Q: What does PET-OMAD-S (machine-learned potential) give for Ir6SnPb5 in R32?
A: The shear sound speed (polycrystalline) is 1.617 km s⁻¹ and the elastic Debye temperature θ_D is 198.3 K.

Q: What does MACE-MPA-0+D3(BJ) (machine-learned potential) give for ScHOSe in P21/m, #11?
A: The cell volume per atom is 14.0 Å³ per atom.

In the lab, Mg0.5Zn0.5O (alloy) shows a band gap of 4.5 eV (film).
Task: estimate the HSE06 result for ordered Mg0.5Zn0.5O in P4/nmm, #129 (-2% biaxial strain in the (001) plane).
Answer: theoretical energy gap 3.78 eV

Q: What does HSE03 give for ordered AlP0.2Sb0.8 in R3m, #160 (at 4.5 GPa)?
A: The theoretical energy gap is 0.89 eV.

Task: estimate the r²SCAN result for Sc2InN3 in Immm, #71 (+3% uniaxial strain along [100]).
Answer: a-axis length 3.335 angstrom, lattice parameter b 4.521 angstrom, unit cell dimension c 9.627 angstrom, density ρ 5.646 g/cc, nearest-neighbor distance averaged over all atoms 2.255 angstrom and minimum first-shell coordination distance d_min of Sc 2.252 angstrom

Task: estimate the PET-OMat-S (machine-learned potential) result for TiIrGe in P-6m2 (-0.75% uniaxial strain along [0001]).
Answer: lowest optical phonon frequency at Γ (imaginary shown as negative) 102.6 cm-1

Task: estimate the r²SCAN result for In4Al4NAs7 in R3m, #160 (at 1 GPa).
Answer: a-axis length 4.052 angstrom, unit cell dimension c 79.35 angstrom, density ρ 4.881 g/cc, nearest-neighbor distance averaged over all atoms 2.399 angstrom, minimum first-shell coordination distance d_min of As 2.425 angstrom and largest As–ligand distance in the first coordination shell 2.634 angstrom

Task: estimate the WC result for FeWF6 in Fm-3m, #225 (remark: doubtful: the run may have ended in a false, metastable or unconverged electronic or spin state).
Answer: maximum atom-resolved spin moment 3.568 μB

Q: What does HSE06 give for Sn2P2TeSe in Imm2?
A: The cell volume per atom is 25.7 Å³ per atom.

Q: What does r2SCAN+rVV10 give for Zr6Ga2FeN3 in C2/m, #12?
A: The heat of formation is -1.16 eV atom⁻¹.

Q: What does HSE06 give for PdAuAgIn2 in P3m1?
A: The theoretical energy gap is 0.00 eV.

Q: What does MACE-MPA-0 (machine-learned potential) give for KNaMg2As2 in P4mm, #99?
A: The bulk modulus B_0 is 30 GPa.

Q: What does PET-OMat-S (machine-learned potential) give for Tl2BiAsTe4 in P2/m, #10?
A: The cell volume per atom is 34.0 Å³ per atom.

Q: What does PET-MAD-S 1.6+D3(BJ) (machine-learned potential) give for Li2MgZnN2 in R3m, #160 (+1.5% shear strain between [11-20] and [1-100])?
A: The elastic strain energy is 0.724 meV atom⁻¹ and the stress in shear is 1.580 GPa.

Q: What does r²SCAN give for Y2ScAu3O6 in C2/m, #12?
A: The theoretical minimum direct band gap is 2.763 eV.

Task: estimate the r²SCAN result for Al3NPAs in P3m1 (at 8 GPa).
Answer: a-axis length 3.566 angstrom, unit cell dimension c 8.922 angstrom, density ρ 3.394 g/cc, nearest-neighbor distance averaged over all atoms 2.105 angstrom, minimum first-shell coordination distance d_min of P 2.246 angstrom and largest P–ligand distance in the first coordination shell 2.294 angstrom